First-principles data

With r2SCAN on HSE06 geometries, we obtain for a Ge–Si defect pair (Ge(La)–Si(La)) in hexagonal lanthana (charge +1, spin 1/2, about C1 symmetry, nucleus: Ge with 3 O at 1.80 to 1.87 Å, part of the defect and with the most spin) (remark: this charge is never the stable one) a germanium-73 quadrupole coupling constant (QCC) of -26.7 MHz and an integrated spin magnetization in the atom's Voronoi volume of 0.480 electrons.

Calculations on a Ge–Ge defect pair (Ge(Y)–Ge(Y)) in cubic yttria (Ia-3, #206) (charge -1, spin 1/2, on the Y site with 6 O at a mean 2.28 Å and the Y site with 6 O at a mean 2.28 Å, about C1 symmetry, nucleus: Ge with 3 O at 1.78 to 1.87 Å, part of the defect and with the most spin) with r2SCAN on HSE06 geometries (remark: this charge is never the stable one) yield a germanium-73 quadrupole coupling constant (QCC) of 30.2 MHz and an integrated spin magnetization in the atom's Voronoi volume of 0.491 electrons.

Calculations on a Ge–Ti defect pair (Ge(Zr)–Ti(Zr)) in monoclinic zirconium dioxide (P2_1/c, #14) (charge +1, spin 1/2, about C1 symmetry, nucleus: Ge with 5 O at 1.86 to 1.97 Å, part of the defect, 2.82 Å from the atom with the most spin) with r2SCAN on HSE06 geometries (remark: a lower, rearranged state exists) yield a germanium-73 quadrupole coupling constant (QCC) of -24.1 MHz and an integrated spin magnetization in the atom's Voronoi volume of -0.005 electrons.

With DFT-HSE06, we obtain for a F–F defect pair (F(O)–F(O)) in alpha-quartz germania (P3_121, #152) (charge +1, spin 1/2, about C1 symmetry, nucleus: Ge with 4 O at 1.73 to 1.74 Å, 3.39 Å from the atom with the most spin) (remark: this charge is never the stable one; the sign means little, as η is near 1) a germanium-73 quadrupole coupling constant (QCC) of 16.1 MHz and an EFG asymmetry (Vxx − Vyy)/Vzz of 0.99.

Calculations on a Ge–Ti defect pair (Ge(Ga)–Ti(Ga)) in beta-gallium(III) oxide (charge +1, spin 1/2, on the Ga site with 4 O at a mean 1.84 Å and the Ga site with 6 O at a mean 2.00 Å, about C1 symmetry, nucleus: Ge with 4 O at 1.75 to 1.77 Å, part of the defect, 3.34 Å from the atom with the most spin) with DFT-HSE06 yield a germanium-73 quadrupole coupling constant (QCC) of 20.3 MHz, an EFG asymmetry (Vxx − Vyy)/Vzz of 0.88, an integrated spin magnetization in the atom's Voronoi volume of 0.004 electrons, a s-orbital spin population in the atom's PAW sphere of 0.003 electrons and a Np↑ − Np↓ in the atom's PAW sphere of 0.002 electrons.

With r2SCAN on HSE06 geometries, we obtain for a Ge–Ge defect pair (Ge(Si)–Ge(Si)) in β-silicon nitride (charge -1, spin 1/2, about C1 symmetry, nucleus: Ge with 4 N at 1.87 to 1.93 Å, part of the defect and with the most spin) (remark: this charge is never the stable one; the sign means little, as η is near 1) a germanium-73 quadrupole coupling constant (QCC) of 24.0 MHz.

With r2SCAN on HSE06 geometries, we obtain for a B–Ge defect pair (B(C)–Ge(Si)) in 4H-silicon carbide (4H polytype, charge +1, spin 1, on the hexagonal site of Si and the quasi-cubic site of C, about C1 symmetry, nucleus: Ge with 3 C at 1.94 to 1.96 Å and 1 B at 2.04 Å, part of the defect, 2.04 Å from the atom with the most spin) (remark: the ground state is unsure; the sign means little, as η is near 1) a germanium-73 quadrupole coupling constant (QCC) of 13.2 MHz.

With DFT-HSE06, we obtain for a Ge–S defect pair (Ge(Al)–S(N)) in aluminum nitride (charge +1, spin 1/2, about Cs symmetry, nucleus: Ge with 3 N at 1.90 to 1.91 Å and 1 S at 2.34 Å, part of the defect and with the most spin) (remark: this charge is never the stable one) a germanium-73 quadrupole coupling constant (QCC) of 7.35 MHz, an EFG asymmetry (Vxx − Vyy)/Vzz of 0.89, an integrated spin magnetization in the atom's Voronoi volume of 0.345 electrons, a s-orbital spin population in the atom's PAW sphere of 0.085 electrons, a Np↑ − Np↓ in the atom's PAW sphere of 0.121 electrons and an atomic d spin population ρd (PAW sphere) of 0.027 electrons.